Calculated properties

At the MACE-MPA-0 (machine-learned potential) level, Al7Cu4Ir (Pmmm, #47) shows an average volume per atom of 16.2 Å^3/atom.